DFT results

Calculations on BaLaCu4 in P6/mmm with GGA-PBEsol yield a room-temperature resistivity of 30.3 μΩ cm.
Calculations on ordered In0.6Al0.4P in Imm2 with PET-MAD-S 1.6+D3(BJ) (machine-learned potential) yield a polycrystalline shear modulus in the Voigt-Reuss-Hill approximation of 36.14 GPa, a VRH-averaged elastic modulus E of 92.92 GPa, a νH of 0.285, a Vickers hardness (empirical model) of 5.457 GPa, a longitudinal acoustic velocity (polycrystalline average) of 5.507 km/s and a polycrystalline transverse sound velocity of 3.017 km/s.